Computed values

[r2SCAN] Mg2MoO4(SeO3) in P21 (remark: signs depend on the cell's orientation): Pockels tensor component r52 (electronic part) = 0.02 pm/V, Pockels tensor component r12 (electronic part) = -0.35 pm/V, Pockels tensor component r32 (electronic part) = -0.12 pm/V, Pockels tensor component r61 (electronic part) = -0.35 pm/V, Pockels tensor component r41 (electronic part) = 0.02 pm/V, Pockels tensor component r63 (electronic part) = 0.01 pm/V
[r2SCAN + spin-orbit coupling] monoclinic bismuth selenide in C2/m, p-type transport (remark: The undoped crystal's own electrons and holes change the coefficient by 10 μV/K or more up to 10¹⁹ per cm³ at 600 K and up to 10²⁰ at 900 K, and the second set's often at heavier doping and lower temperature too. Those values, of which some even have their sign reversed, hang on the gap, and on giving electrons and holes the same relaxation time. r2SCAN usually makes a gap too narrow. HSE06 gives these bands a gap of 0.57 eV): Seebeck coefficient (1e+18 cm⁻³ doping, 900 K) = -99 μV/K, Seebeck coefficient (1e+19 cm⁻³ doping, 900 K) = 34 μV/K, Seebeck coefficient (1e+20 cm⁻³ doping, 900 K) = 299 μV/K, Seebeck coefficient (1e+21 cm⁻³ doping, 900 K) = 138 μV/K
[r2SCAN + spin-orbit coupling] InGaTe3 in Cc, electrons (remark: The undoped crystal's own electrons and holes change the coefficient by 10 μV/K or more up to 10¹⁸ per cm³ at 900 K, and the second set's often at heavier doping and lower temperature too. Those values hang on the gap, and on giving electrons and holes the same relaxation time. r2SCAN usually makes a gap too narrow. HSE06 gives these bands a gap of 1.18 eV): peak thermoelectric power factor per relaxation time at room temperature = 11 ×10¹⁰ W/(m K² s), peak thermoelectric power factor per relaxation time at 600 K = 34 ×10¹⁰ W/(m K² s), peak thermoelectric power factor per relaxation time at 900 K = 62 ×10¹⁰ W/(m K² s)
[HSE06 + spin-orbit coupling] hexagonal KSnAs (potassium tin arsenide) in P63mc, p-type transport: peak thermoelectric power factor per relaxation time at room temperature = 5.7 ×10¹⁰ W/(m K² s), peak thermoelectric power factor per relaxation time at 600 K = 14 ×10¹⁰ W/(m K² s), peak thermoelectric power factor per relaxation time at 900 K = 23 ×10¹⁰ W/(m K² s)
[r2SCAN+rVV10 and r2SCAN] tetragonal tin(IV) fluoride in I4/mmm: Fröhlich polaron constant α of conduction electrons = 3.98, electron polaron stabilization energy = 185 meV, polaron mass for electrons = 1.4 mₑ, αh = 10.9, average longitudinal optical (LO) phonon energy = 44 meV
[r2SCAN+U and HSE06] triclinic Zn2FeWO6 (zinc iron tungsten oxide) in P1: ε∞ = 4.85, lattice contribution to the static dielectric constant = 20.7, n = 2.20, birefringence Δn = 0.066, normal-incidence reflectivity from ε∞ = 0.141, electronic polarizability αe = 14.6 Å³ per formula unit
[HSE06 + spin-orbit coupling] monoclinic In3AsS3 in Cm: intrinsic carrier density at 900 K = 1.8e+16 cm^-3
[r2SCAN+rVV10] monoclinic Cu2HgSiTe3S in Cm: F_vib(50 K) = 27 meV/atom, F_vib(100 K) = 21 meV/atom, F_vib(200 K) = -4 meV/atom, F_vib(298 K) = -40 meV/atom, F_vib(600 K) = -193 meV/atom, F_vib(1000 K) = -455 meV/atom